Benchmark for Rb6HgS4 (P63mc)

Density. In the lab it is 3.8 g/cm³ (hexagonal). Calculations give 3.83 g/cm³ with r²SCAN+rVV10.